Calculated properties

Ca$_3$AsN (Pnma, #62) / r2SCAN+rVV10 / calculated E$_g$ 1.19 eV
KMo3Te3 (P63/m) / r²SCAN / atomic volume 27.4 Å³/atom
Li$_5$ON (R3m, #160) / HSE / formation energy -0.92 eV per atom
ilmenite-type NiMnO$_3$ / r2SCAN+U fit to orders / magnon bandwidth from energy mapping 77 meV / Weiss temperature θ from a fit to spin-configuration energies -181 K / D$_{sw}$ (energy-mapping method) 520 meV Å²
intermetallic Y$_2$Pt (Pnma, #62), NM calculation / r²SCAN / atomic volume 25.2 Å³/atom
Li3GdRh5B (P2/m) / r²SCAN / density 8.46 g/cm³ / cohesive energy 4.51 eV per atom / electronic density of states at the Fermi level N(E$_F$) 0.48 per eV per atom
CsMnO$_4$ (cesium manganese oxide) (I4$_1$/amd, #141) / HSE / calculated minimum direct band gap 3.41 eV
K2MgCr2O8·2H2O (P-1) / r2SCAN+rVV10 / formation energy -1.90 eV per atom
Mn$_2$NiAs$_3$ (manganese nickel arsenide) (R$\bar{3}$c, #167) / r²SCAN / net magnetic moment μ 1.15 Bohr magnetons per atom
LiMn2CrO6 (R3) / GGA-PBE / formation energy -1.85 eV per atom
Hf$_2$CuGaSb$_2$ (hafnium copper gallium antimonide) (P$\bar{4}$m2, #115) / r²SCAN / atomic volume 20.8 Å³/atom
intermetallic Li$_2$MnSn (P4/nmm, #129) / r²SCAN / atomic volume 17.3 Å³/atom
zinc-blende AgI / r2SCAN+rVV10 / bulk elastic modulus 32 GPa [measured: bulk modulus 24.3 GPa (zincblende)]
C3H6S4 (P1) / r2SCAN+D4 / net magnetic moment μ 0.00 Bohr magnetons per atom
NaInGe$_2$O$_6$ (C2/c, #15) / r²SCAN / net magnetic moment μ 0.00 Bohr magnetons per atom
Ba$_3$Dy$_4$O$_9$ (barium dysprosium oxide) (R32, #155) / GGA-PBE (remark: 4f moments left out) / net magnetic moment μ 0.00 Bohr magnetons per atom